First-principles data

InGaZnO4 (amorphous, low density, 5.24 g/cm³), O atom (bonded to 1 In and 2 Ga; 2.78 Å from the defect) at an O vacancy holding one H (charge -1; as H on metal; the missing O was bonded to 2 In and 1 Ga; nearest metals Ga at 1.8 Å, In at 2.2 Å, In at 2.5 Å, Ga at 3.2 Å and In at 3.5 Å) by HSE06 on r2SCAN geometries (remark: such values missed their lab check; a learned potential made the glass; metals trap two of the electrons, and in HSE06 such forms are almost never as stable as charge +1; includes a lasting rearrangement of the glass) -> quadrupole coupling C_Q of ¹⁷O 5.02 MHz
LaF3(0001), ligand transfer F* + SiCl4 → Cl* + SiFCl3, which hands Cl to a top La atom (originally bonded to 9 F), 1.33 nm² cell by RPBE//r2SCAN+rVV10 (remark: not checked against measurements; other bonds change too) -> adsorption energy before reaction (negative if bound) 0.73 eV, reaction energy (from the separated reactants to the separated products) -0.40 eV, reaction energy (from the separated reactants to the adsorbed products, before desorption) -0.13 eV, desorption energy of the gaseous product -0.27 eV
HfBe2 (P6/mmm), r2SCAN structure by r2SCAN + Boltzmann transport with a constant mean free path (remark: this method missed its lab check; the lattice has imaginary phonons at 295 K in one or more functionals) -> apparent carrier density from the size of the mean Hall coefficient at 295 K 4.38 ×10²² cm⁻³, Hall mobility at 295 K per nm of mean free path 1.58 cm²/(V s)
O adatom on acetylacetonate-covered Ru(0001) (1.9 ligands nm⁻²), 1.59 nm² cell, acac: acetylacetonate by r2SCAN+rVV10//rev-vdW-DF2 (remark: the same calculation in rev-vdW-DF2 missed its lab check on clean surfaces) -> formation energy (against H2O(g) and H2(g)) -0.52 eV
*PtO2 → *PtO + *O over Pt(111) by harmonic transition-state theory on optB88-vdW//rev-vdW-DF2 (remark: the same calculation in rev-vdW-DF2 missed its lab check on barriers) -> log10 of the forward rate constant in s⁻¹ (200 °C) 1.5, log10 of the forward rate constant in s⁻¹ (300 °C) 3.5, log10 of the forward rate constant in s⁻¹ (400 °C) 5.0, log10 of the backward rate constant in s⁻¹ (300 °C, per site at unit coverages) 4.5, log10 of the reaction probability per collision from the gas (300 °C) 0.0
amorphous phase of In-Ga-Zn-O with 2:1:2 cation stoichiometry, Zn atom (bonded to 4 O at 1.93 to 2.08 Å), pristine, quenched model 4 by r2SCAN with semicore states (remark: such values missed their lab check; a learned potential made the glass; the sign means little, as η is near 1) -> quadrupole coupling C_Q of ⁶⁷Zn 25.0 MHz
tetragonal (P42/nmc) ZrO2 with Pb on 3.12% of the cation sites and compensating vacancies on 1.56% of the O sites, stress-free, one quasi-random Zr31PbO63 cell by LDA (remark: not checked against measurements) -> mean optical permittivity 5.66
the gas-phase ion-pair formation e⁻ + SiH2(NsBu2) → SiH2⁻ + NsBu2⁺ (rearranged) + e⁻ by B2GP-PLYP-D3(BJ)//ωB97X-D3(BJ) (remark: not checked against measurements) -> thermochemical threshold energy at 0 K 6.42 eV
SiOCH, modeled as methylated amorphous SiO2 with 2.8 Si-CH3 and 1.4 OH per nm², reaction O-H* + WF6 → O-WF5* + HF, 1.45 nm² slab cell, gas phase at 10 Pa by transition-state theory on ωB97M-V//r2SCAN+rVV10 (remark: r2SCAN+rVV10 missed its lab check on sticking probabilities; one patch of a glass that a learned potential made; the slab may have a lower form) -> Arrhenius activation energy of the reaction from the adsorbed state (250 °C) 0.85 eV, log10 of the rate constant of the reaction from the adsorbed state in s⁻¹ (250 °C) 3.0, log10 of the reverse rate constant in s⁻¹ (250 °C) 3.6, log10 of the reaction probability per collision (250 °C) -8.9
vacant O site in amorphous Ga–Zn oxide (Ga:Zn = 2:1), 168-atom supercell, sample 6 by HISS + transition-state theory with r2SCAN prefactors (remark: a learned potential made the glass; not checked against measurements; the highest saddle's energy is only estimated) -> activation energy of the defect's diffusivity (charge +2, 100 to 400 °C) 1.43 eV, log10 of the diffusivity's Arrhenius prefactor in cm²/s (charge +2, 100 to 400 °C) -1.1
the gas-phase protolysis SiH2I2 + CH3OH → SiHI2OCH3 + H2 by transition-state theory with Eckart tunneling on CCSD(T)//ωB97X-D3(BJ) (remark: the same calculation in ωB97M-V missed its lab check on rates; its basis overbinds saddles with such heavy atoms, so the barrier is probably too low) -> log10 of the rate constant in cm³ molecule⁻¹ s⁻¹ (100 °C, high-pressure limit) -30.7, log10 of the rate constant in cm³ molecule⁻¹ s⁻¹ (200 °C, high-pressure limit) -27.4, log10 of the rate constant in cm³ molecule⁻¹ s⁻¹ (300 °C, high-pressure limit) -25.1, log10 of the rate constant in cm³ molecule⁻¹ s⁻¹ (400 °C, high-pressure limit) -23.5
hcp Ru(0001) / 7.1 Cl atoms per nm² / fcc Rh(111) junction, bottom layer first, strain at most 0.3%, close-packed rows parallel by r2SCAN (remark: this method missed its lab check; an idealized interface; it has moments that may be an artifact) -> work of separation (at the weakest cut) 1.34 J/m²
amorphous InGaO_x (In/Ga = 1/1), O atom (bonded to 1 In and 2 Ga at 1.89 to 2.03 Å), pristine, quenched model 3 by HSE06 on r2SCAN geometries (remark: such values missed their lab check; a learned potential made the glass) -> quadrupole coupling C_Q of ¹⁷O 6.54 MHz
the reaction Ti(CH3CH(CH3)OH)(CH3CH(CH3)O)3(NH2)* → Ti(CH3CH(CH3)O)3(NH2)* + CH3CH(CH3)OH* on N/Ti-terminated TiN(100) by r2SCAN+rVV10//rev-vdW-DF2 (remark: this method puts whole depositions too far uphill) -> reaction energy (each species adsorbed separately) -0.28 eV
EtCpH/Mo(110), EtCpH: 1-ethylcyclopentadiene by r2SCAN+rVV10//rev-vdW-DF2 (remark: the same calculation in rev-vdW-DF2 missed its lab check) -> adsorption energy (negative if bound) -2.89 eV, formation energy (against CH4(g) and H2(g)) 5.13 eV
gas-phase dissociation InMe2(SiCl3)⁻ → InMe2⁻ + SiCl3 by ωB97M-V//ωB97X-D3(BJ) (remark: not checked against measurements) -> dissociation energy at 0 K 2.93 eV